First-principles data

Crystal, Space group, Theory, Result
BaZn₁₂, "I4/mmm, no. 139", r²SCAN, n(Ba 5p) per atom summed over filled states 6.0; occupied Ba 5p band centre relative to EF -13.11 eV; n(Zn 3d) per atom summed over filled states 10; occupied Zn 3d band centre relative to EF -7.63 eV
KNpF₄, "Cmmm, no. 65", r2SCAN+U, n(F 2p) per atom summed over filled states 5.6; normalized first moment of the occupied F 2p projected density of states about the VBM -5.59 eV
C₁₃H₁₈F₃NO₄, "P2₁, no. 4", r2SCAN+rVV10, n(N 2p) per atom summed over filled states 3.3; normalized first moment of the occupied N 2p projected density of states about the VBM -5.00 eV; n(F 2p) per atom summed over filled states 5.1; normalized first moment of the occupied F 2p projected density of states about the VBM -6.28 eV
LiYb₂OsO₆, "P2₁/c, no. 14", r²SCAN, n(Yb 5d) per atom summed over filled states 1.1; normalized first moment of the occupied Yb 5d projected density of states about the VBM -4.33 eV; n(Yb 4f) per atom summed over filled states 13.2; normalized first moment of the occupied Yb 4f projected density of states about the VBM -1.68 eV; n(Os 5d) per atom summed over filled states 5.2; normalized first moment of the occupied Os 5d projected density of states about the VBM -4.75 eV
Pt₂ZnAl, "P4/mmm, no. 123", r²SCAN, n(Pt 5d) per atom summed over filled states 9.1; occupied Pt 5d band centre relative to EF -4.28 eV; n(Zn 3d) per atom summed over filled states 10; occupied Zn 3d band centre relative to EF -7.83 eV; n(Al 3p) per atom summed over filled states 2.3; occupied Al 3p band centre relative to EF -5.43 eV
TiFeZn₄, "F4̄3m, no. 216", r²SCAN, n(Ti 3d) per atom summed over filled states 3.2; occupied Ti 3d band centre relative to EF -1.65 eV; n(Fe 3d) per atom summed over filled states 6.8; occupied Fe 3d band centre relative to EF -2.77 eV; n(Zn 3d) per atom summed over filled states 10; occupied Zn 3d band centre relative to EF -8.03 eV
Hf3NiPdAuAl3, P-6, r²SCAN, n(Au 5d) per atom summed over filled states 9.4; occupied Au 5d band centre relative to EF -6.01 eV; n(Al 3p) per atom summed over filled states 2.5; occupied Al 3p band centre relative to EF -3.30 eV
Heusler LaAu₂In, "Fm3̄m, no. 225", r²SCAN, n(La 5d) per atom summed over filled states 2.4; occupied La 5d band centre relative to EF -2.87 eV; n(La 4f) per atom summed over filled states 0.2; occupied La 4f band centre relative to EF -2.55 eV; n(Au 5d) per atom summed over filled states 9.6; occupied Au 5d band centre relative to EF -4.52 eV
C₁₄H₁₈Cl₂N₆O₆, "P1̄, no. 2", r2SCAN+rVV10, n(N 2p) per atom summed over filled states 3.9; normalized first moment of the occupied N 2p projected density of states about the VBM -4.69 eV; n(Cl 3p) per atom summed over filled states 5.1; normalized first moment of the occupied Cl 3p projected density of states about the VBM -3.57 eV
LaPt₄P₆, "C2/c, no. 15", r²SCAN, n(La 5d) per atom summed over filled states 2.0; occupied La 5d band centre relative to EF -4.64 eV; n(La 4f) per atom summed over filled states 0.3; occupied La 4f band centre relative to EF -3.89 eV; n(Pt 5d) per atom summed over filled states 8.7; occupied Pt 5d band centre relative to EF -5.04 eV
Rb3K2TlCl6, C2/m, r2SCAN+rVV10, n(Rb 4p) per atom summed over filled states 6.0; normalized first moment of the occupied Rb 4p projected density of states about the VBM -9.07 eV; n(K 3p) per atom summed over filled states 6.0; normalized first moment of the occupied K 3p projected density of states about the VBM -11.71 eV; n(Tl 6s) per atom summed over filled states 1.9; normalized first moment of the occupied Tl 6s projected density of states about the VBM -2.86 eV
SnGeO₃, "R3̄, no. 148", r2SCAN+rVV10, n(Sn 5s) per atom summed over filled states 1.6; normalized first moment of the occupied Sn 5s projected density of states about the VBM -4.67 eV; n(Sn 5p) per atom summed over filled states 1.2; normalized first moment of the occupied Sn 5p projected density of states about the VBM -3.64 eV; n(Ge 4s) per atom summed over filled states 0.6; normalized first moment of the occupied Ge 4s projected density of states about the VBM -9.31 eV
Tl5Ce2F12, C2/m, r2SCAN+U, n(Tl 6s) per atom summed over filled states 1.8; occupied Tl 6s band centre relative to EF -3.96 eV; n(Tl 6p) per atom summed over filled states 0.4; occupied Tl 6p band centre relative to EF -4.59 eV; n(Ce 5d) per atom summed over filled states 1.1; occupied Ce 5d band centre relative to EF -5.29 eV
Tl₅GaS₄, "Pmmn, no. 59", r2SCAN+rVV10, n(S 3p) per atom summed over filled states 4.6; normalized first moment of the occupied S 3p projected density of states about the VBM -2.15 eV
MgB₂S₄O₁₆, "C2/c, no. 15", r²SCAN, n(B 2p) per atom summed over filled states 1.1; normalized first moment of the occupied B 2p projected density of states about the VBM -7.85 eV; n(S 3p) per atom summed over filled states 1.3; normalized first moment of the occupied S 3p projected density of states about the VBM -6.59 eV; n(O 2p) per atom summed over filled states 4.8; normalized first moment of the occupied O 2p projected density of states about the VBM -3.17 eV
KBiW₂O₈, "C2/c, no. 15", r²SCAN, n(W 5d) per atom summed over filled states 3.1; normalized first moment of the occupied W 5d projected density of states about the VBM -4.55 eV; n(O 2p) per atom summed over filled states 4.9; normalized first moment of the occupied O 2p projected density of states about the VBM -2.89 eV
LiTl₂U₂S₆, "C2/m, no. 12", r2SCAN+rVV10, n(Tl 6s) per atom summed over filled states 1.9; occupied Tl 6s band centre relative to EF -4.82 eV; n(Tl 6p) per atom summed over filled states 0.9; n(U 6d) per atom summed over filled states 2.5; n(U 5f) per atom summed over filled states 2.8; occupied U 5f band centre relative to EF -1.42 eV
Cs₂KUF₈, "I4̄m2, no. 119", r2SCAN+U, n(U 5f) per atom summed over filled states 2.3; normalized first moment of the occupied U 5f projected density of states about the VBM -2.21 eV; n(F 2p) per atom summed over filled states 5.6; normalized first moment of the occupied F 2p projected density of states about the VBM -3.25 eV
UHSe2, R3m, r2SCAN+rVV10, n(U 6d) per atom summed over filled states 2.8; n(U 5f) per atom summed over filled states 2.7; normalized first moment of the occupied U 5f projected density of states about the VBM -1.16 eV; n(H 1s) per atom summed over filled states 0.9; normalized first moment of the occupied H 1s projected density of states about the VBM -3.96 eV; n(Se 4p) per atom summed over filled states 4.1
Ba₅Pt₂Au, "Cmcm, no. 63", r²SCAN, n(Ba 5p) per atom summed over filled states 6.0; occupied Ba 5p band centre relative to EF -14.24 eV; n(Pt 5d) per atom summed over filled states 9.5; occupied Pt 5d band centre relative to EF -2.89 eV; n(Au 5d) per atom summed over filled states 9.9; occupied Au 5d band centre relative to EF -4.81 eV
Sr₂GaCmO₅, "Fmmm, no. 69", r²SCAN, Cm 5f orbital occupancy per atom 7.1; center of gravity of occupied Cm 5f states relative to the valence band edge Ev -1.18 eV; n(O 2p) per atom summed over filled states 5.1; normalized first moment of the occupied O 2p projected density of states about the VBM -2.33 eV
La₂NiRu₂, "Immm, no. 71", r²SCAN, n(La 5d) per atom summed over filled states 2.2; occupied La 5d band centre relative to EF -2.23 eV; n(La 4f) per atom summed over filled states 0.2; occupied La 4f band centre relative to EF -1.69 eV; n(Ni 3d) per atom summed over filled states 8.8; occupied Ni 3d band centre relative to EF -1.73 eV
ScHf₂Rh₂, "Cmcm, no. 63", r²SCAN, n(Sc 3d) per atom summed over filled states 1.7; occupied Sc 3d band centre relative to EF -2.37 eV; n(Hf 5d) per atom summed over filled states 3.0; occupied Hf 5d band centre relative to EF -2.63 eV; n(Rh 4d) per atom summed over filled states 8.3; occupied Rh 4d band centre relative to EF -3.27 eV
CoGeS, "P2₁/c, no. 14", r²SCAN, n(S 3p) per atom summed over filled states 4.4; normalized first moment of the occupied S 3p projected density of states about the VBM -4.87 eV
La₂Co₃Sn₅, "Ibam, no. 72", r²SCAN, n(La 5d) per atom summed over filled states 2.3; occupied La 5d band centre relative to EF -2.45 eV; n(La 4f) per atom summed over filled states 0.2; occupied La 4f band centre relative to EF -1.44 eV; n(Co 3d) per atom summed over filled states 7.9; occupied Co 3d band centre relative to EF -1.78 eV
BaSr₂Al₂As₄, "C2/m, no. 12", r2SCAN+rVV10, n(Ba 5p) per atom summed over filled states 6.0; normalized first moment of the occupied Ba 5p projected density of states about the VBM -13.34 eV; n(Al 3p) per atom summed over filled states 1.9; n(As 4s) per atom summed over filled states 1.6; normalized first moment of the occupied As 4s projected density of states about the VBM -10.38 eV; n(As 4p) per atom summed over filled states 4.4
BaRh3Ge6, Cmcm, r²SCAN, n(Ba 5p) per atom summed over filled states 5.9; occupied Ba 5p band centre relative to EF -13.65 eV; n(Rh 4d) per atom summed over filled states 8.4; occupied Rh 4d band centre relative to EF -3.34 eV; n(Ge 4s) per atom summed over filled states 1.5; occupied Ge 4s band centre relative to EF -8.65 eV
La₆NiRuIn₂, "R3̄, no. 148", r²SCAN, n(La 5d) per atom summed over filled states 2.1; occupied La 5d band centre relative to EF -1.77 eV; n(La 4f) per atom summed over filled states 0.2; occupied La 4f band centre relative to EF -1.63 eV; n(Ni 3d) per atom summed over filled states 8.8; occupied Ni 3d band centre relative to EF -2.77 eV
Hf₂MnSi₂, "C2/m, no. 12", r²SCAN, n(Hf 5d) per atom summed over filled states 3.2; occupied Hf 5d band centre relative to EF -2.52 eV; n(Mn 3d) per atom summed over filled states 5.9; occupied Mn 3d band centre relative to EF -2.46 eV; n(Si 3p) per atom summed over filled states 3.0; occupied Si 3p band centre relative to EF -3.80 eV
CeYC₂Br₂, "Cm, no. 8", r2SCAN+rVV10, n(Ce 5d) per atom summed over filled states 2.0; n(Ce 4f) per atom summed over filled states 1.1; occupied Ce 4f band centre relative to EF -0.56 eV; n(Y 4d) per atom summed over filled states 1.8; n(C 2p) per atom summed over filled states 3.0; n(Br 4p) per atom summed over filled states 5.3
ordered FeTe₀.₇₅Se₀.₂₅, "P1, no. 1", r2SCAN+rVV10, n(Se 4p) per atom summed over filled states 4.7; normalized first moment of the occupied Se 4p projected density of states about the VBM -3.67 eV
SrPb₂As₂, "R3̄m, no. 166", r2SCAN+rVV10, n(Pb 6s) per atom summed over filled states 1.8; occupied Pb 6s band centre relative to EF -8.50 eV; n(Pb 6p) per atom summed over filled states 2.0; n(As 4s) per atom summed over filled states 1.7; occupied As 4s band centre relative to EF -10.85 eV; n(As 4p) per atom summed over filled states 4.1